Computed values

Pd-Pt-Zn compound PdPt2Zn3 (P4/mmm) by r2SCAN → calculated Eg (with SOC) 0.00 eV
Sr-Ag-In-Sn compound Sr2Ag3InSn4 (P-4m2) by r2SCAN → calculated Eg (with SOC) 0.00 eV